First-principles data

a Si vacancy near the SiO2/Si0.75Ge0.25(110) interface (Si0.75Ge0.25 strained to Si) (8.7 Å from interface 1 on the Si0.75Ge0.25 side, at a site with 3 Ge and 1 Si nearest neighbours) was studied in HISS (remark: one site in one model; shallow levels aren't counted), where its stable defect charge at E_F − E_V = 0, with E_V that of Si0.75Ge0.25 equals 1 e and its q (E_F at Si0.75Ge0.25 CBM) equals -1 e. C on Si's site with added H near the interface of pseudomorphic Si0.75Ge0.25 on Si(001) (3.4 Å from interface 1 on the Si side) was studied in HSE06 hybrid DFT (remark: one site in one model; shallow levels aren't counted), where its stable defect charge at E_F − E_V = 0, with E_V that of Si0.75Ge0.25 equals 0.00 e and its q (E_F at Si0.75Ge0.25 CBM) equals -1 e.